Computed values

With PBE+D3(BJ), we obtain for substitutional lead on the antimony site in SbVS4 (P-6m2) (on 1 of 4 sublattice sites) an a-axis length of 3.389 Å, a c of 11.39 Å, an average nearest-neighbor distance at the 6-coordinate dopant site of 2.673 Å and a relative change in volume per atom of -2.047 %.
Calculations on the (11-20) surface of MgZn4S5 (R3m) (5.8 Å film) with LDA yield an electron affinity (EA) of 3.31 eV.
Calculations on a (010)-oriented surface of ordered Sn0.5Ge0.5N (Ima2) (3.8 Å thin film) with PBEsol yield a valence band maximum below the vacuum level of 5.01 eV.
With MACE-MPA-0 (machine-learned potential), we obtain for iron palladium (R-3m) a bulk modulus K of 164 GPa.
Calculations on substitutional tin on the phosphorus site (site 1 of 3) in Ga3Al3P5As (Pmm2) (on 1 of 10 sublattice sites) with revPBE+D3(BJ) (remark: doubtful) yield a net μ_spin per cell of 0.312 Bohr magnetons and a largest local magnetic moment (spin contribution) of 0.085 Bohr magnetons.
With r2SCAN, we obtain for ordered K0.5Li0.5BiO3 (R32) an electron band mass of 1.01 m₀.
With r2SCAN+D3(BJ), we obtain for a (11-20) thin film of Mg-Bi compound MgBi (with a thickness of about 9 Å) an E_vac − EF of 3.56 eV.
Calculations on substitutional potassium on the silver site in lithium silver gallium telluride LiAgGa2Te4 (I-4) (on 1 of 4 sublattice sites) with r2SCAN yield an a-axis length of 6.519 Å, a c of 11.83 Å, an average nearest-neighbor distance at the 4-coordinate dopant site of 3.155 Å and a relative change in volume per atom of 3.738 %.